full matrix elements in PBEsol, on HSE06's bands gives InAlO3 in R3c (carriers: electrons) a full-matrix-element electron mobility of 220 cm²/(V s).
full matrix elements in PBEsol, on HSE06's bands predicts that spinel ZnGa$_2$O$_4$ in Fd-3m, cubic (carriers: electrons) has a full-matrix-element electron mobility of 370 cm²/(V s).